Simulation summary

| Crystal | Symmetry | Case | Method | Remark | Result |
|---|---|---|---|---|---|
| Sn2TiZr | Pmn2_1, no. 31 | point defect In(Sn) (10-fold site), 1 in 16 | DFT (r2SCAN) | - | near-Fermi-level density of states (DOS, window half-width ≈ 0.4 eV) 0.493 states/eV per atom |
| Fe3Ni2 | C2/m | (110) surface, 7.5 Å film | DFT-PBEsol | - | magnetic moment per atom 1.89 μ_B/atom |
| Sn2GeSiO8 | Imm2 | - | r2SCAN+D3(BJ)-ATM | - | bulk modulus 229 GPa |
| IrPtPd2Si4 | Pm | neutral Ir vacancy, 32-atom cell | DFT (r2SCAN) | - | near-Fermi-level density of states (DOS, window half-width ≈ 0.4 eV) 0.208 states/eV per atom |
| gold(I) iodide | P4_2/ncm, no. 138 | two-dimensional crystal, 3 layers | HSEsol | - | VBM depth below vacuum 5.52 eV |
| Al2AsP | P-4m2, no. 115 | - | GFN1-xTB (tight binding) | - | ΔH_mix relative to AlAs (F-43m) and AlP (F-43m) -28.20 meV atom⁻¹ |
| diamond (carbon) | - | point defect P(C), 1 in 54 | DFT-PBE | doubtful | net spin magnetization integrated over the cell 0.099 μB; largest on-site spin moment 0.005 μB |
| magnesium silver antimonide | I-4m2, no. 119 | neutral point defect V(Mg), under +1.2% of biaxial strain in the (001) plane, 24-atom cell, from the pure elements | DFT (LDA) | doubtful: it includes the strain energy of another functional's geometry | formation energy E_f 1.34 eV |
| zinc silicon nitride | P3m1, no. 156 | neutral point defect V(Zn), under -0.75% of biaxial strain in the (0001) plane (on the ordered crystal's own axes), 36-atom cell, from the pure elements | SevenNet-l3i5 (machine-learned potential) | - | formation energy E_f 2.95 eV |
| Cs2CuF6 | Fm-3m, no. 225 | - | DFT-PBEsol | doubtful | near-Fermi-level density of states (DOS, window half-width ≈ 0.4 eV) 0.342 states/eV per atom; spin polarization ratio near the Fermi energy 81.16 % |
| Sb2SeTe2 | R3m, no. 160 | neutral point defect Te(Sb) (next to 6 Te), 35-atom cell | PBE+D3(BJ) | - | mean outward NN displacement Δr around the defect 0.030 angstrom; maximum host-atom displacement 0.083 angstrom |
| Ge2Si | Pmn21 | (100) surface, 7.8 Å film, hydrogen-capped | DFT (LDA) | - | film thickness t between the outermost non-hydrogen atom centers 5.895 angstrom; smallest separation between two non-hydrogen atoms 2.371 angstrom |
| CdNiS2 | P3m1 | - | DFT-PBE | - | formation energy from the elements -0.31 eV atom⁻¹ |
| AsAuNa2 | Cmcm, no. 63 | - | revPBE+D3(BJ) | - | formation energy from the elements -0.46 eV atom⁻¹ |
| Sn2S3Se | P3m1 | V substituting for Sn (next to 3 S and 3 Se), 1 in 8 | DFT (LDA) | doubtful | net spin magnetization integrated over the cell 0.000 μB; largest on-site spin moment 0.000 μB |
| MoS2Se2W | Pm, no. 6 | - | rev-vdW-DF2 | - | Voigt–Reuss–Hill shear modulus 38.42 GPa; Young's modulus (Voigt–Reuss–Hill average) 92.95 GPa; VRH Poisson's ratio 0.210 |